Simulation summary

an O vacancy close to the SiO2/Si0.25Ge0.75(001) interface, with unstrained Si0.25Ge0.75 (within a-SiO2, 0.3 Å beyond interface 1, first shell of 2 Si) was studied in DFT (r2SCAN) (remark: one site in one model; shallow levels aren't counted), where its stable charge state across the Si0.25Ge0.75 band gap equals 0.00 e.